First-principles data

Formula, Functional, Remark, Result
ThSe₃ homobilayer, r2SCAN+rVV10, this method failed a lab check: work of separation, ideal work of separation 0.278 J/m2
orthorhombic Sr₃Sn₂O₇(100)/cubic ZnGa₂O₄(100) stack, r2SCAN+rVV10, -, work of separation W_sep 1.68 J/m2; shortest film–substrate distance 1.83 angstrom; interface dipole potential -1.95 eV
rhombohedral KErS₂(0001)/trigonal MgI₂(0001) stack, r2SCAN+rVV10, -, work of separation W_sep 0.175 J/m2; shortest film–substrate distance 3.66 angstrom; interface dipole potential -0.344 eV
cubic K₂Se(110)/tetragonal CuGaSe₂(110) stack, r2SCAN+rVV10, -, work of separation W_sep 0.621 J/m2; shortest film–substrate distance 2.37 angstrom; interface dipole potential -2.02 eV
F-43m GaSb(110) on Pnma SrV2O6(001), r2SCAN+rVV10, -, work of separation W_sep 0.309 J/m2; shortest film–substrate distance 1.90 angstrom; interface dipole potential -0.405 eV
orthorhombic Ag₂SeO₄(011)/orthorhombic BaTiO₃(010) stack, r2SCAN+rVV10, -, work of separation W_sep 1.32 J/m2; shortest film–substrate distance 2.30 angstrom; interface dipole potential -0.365 eV
orthorhombic AlInN₂(100) [wurtzite (11-20)]/cubic SrTiO₃(100) stack, r2SCAN+rVV10, -, work of separation W_sep 2.96 J/m2; shortest film–substrate distance 1.88 angstrom; interface dipole potential 0.540 eV
"cubic RbF(100)/cubic BaSnO₃(100) stack, coincidence cell 3", r2SCAN+rVV10, -, work of separation W_sep 1.55 J/m2; shortest film–substrate distance 2.10 angstrom; interface dipole potential -2.23 eV
orthorhombic ThS₂(100)/rock-salt MgO(100) stack, r2SCAN+rVV10, -, work of separation W_sep 0.349 J/m2; shortest film–substrate distance 2.89 angstrom; interface dipole potential 0.340 eV
"cubic RuAl(100)/cubic Y₂O₃(110) stack, coincidence cell 2", r2SCAN+rVV10, this method failed a lab check: work of separation, work of separation W_sep 2.02 J/m2
Pd(111) on HfO2(−111) (baddeleyite structure), r2SCAN+rVV10, this method failed a lab check: a work of adhesion's change between two substrates, work of separation W_sep 1.30 J/m2; metal–substrate work of adhesion W_a (not exceeding 2σ_metal) 1.30 J/m2; contact angle 108 deg
MAX-phase Ti₂AlN(101̄0)/tetragonal GeO₂(100) stack, r2SCAN+rVV10, this method failed a lab check: work of separation, work of separation W_sep 2.69 J/m2
"cubic InP(100)/tetragonal Ba₂CaWO₆(001) stack, coincidence cell 2", r2SCAN+rVV10, -, work of separation W_sep 1.25 J/m2; shortest film–substrate distance 2.10 angstrom; interface dipole potential 2.19 eV
fcc Ni(100)/tetragonal Pd₄S(001) stack, r2SCAN+rVV10, -, work of separation W_sep 4.01 J/m2; shortest film–substrate distance 2.46 angstrom; work function difference (Ni minus Pd₄S) 0.178 eV
Fm-3m Co2FeAl(100) on Pnma BiCuS2(001), r2SCAN+rVV10, this method failed a lab check: work of separation, work of separation W_sep 2.30 J/m2
δ-Ni₂Si(001)/orthorhombic Ta₃N₅(001) stack, r2SCAN+rVV10, this method failed a lab check: work of separation, work of separation W_sep 2.67 J/m2
Pnma NiSi(001) on P21/c HfO2(10-1), r2SCAN+rVV10, this method failed a lab check: work of separation, work of separation W_sep 1.91 J/m2
cubic ScPt₃(110)/cubic La₂O₃(110) stack, r2SCAN+rVV10, this method failed a lab check: work of separation, work of separation W_sep 2.17 J/m2
P63/mmc WSe2(0001) on Fm-3m RbCl(100), r2SCAN+rVV10, -, work of separation W_sep 0.230 J/m2; shortest film–substrate distance 3.56 angstrom; interface dipole potential 0.299 eV
antifluorite Na₂Te(110)/tetragonal BaTiO₃(110) stack, r2SCAN+rVV10, -, work of separation W_sep 0.937 J/m2; shortest film–substrate distance 2.18 angstrom; interface dipole potential 0.0560 eV
Fddd Sc2Se3(001) on R-3m RbLaO2(10-14), r2SCAN+rVV10, -, work of separation W_sep 0.934 J/m2; shortest film–substrate distance 1.95 angstrom; interface dipole potential 2.94 eV
P-4m2 HgCdTe2(100) [zincblende (110)] on P-421m BaS3(001), r2SCAN+rVV10, -, work of separation W_sep 0.388 J/m2; shortest film–substrate distance 2.67 angstrom; interface dipole potential 0.113 eV
cubic V₃Ge(100)/hcp Lu(101̄1) stack, r2SCAN+rVV10, -, work of separation W_sep 3.28 J/m2; shortest film–substrate distance 2.82 angstrom; work function difference (V₃Ge minus Lu) 0.806 eV
"fcc Cu(111)/fcc Pt(111) stack, coincidence cell 3", r2SCAN+rVV10, -, work of separation W_sep 4.02 J/m2; shortest film–substrate distance 2.45 angstrom; work function difference (Cu minus Pt) -0.702 eV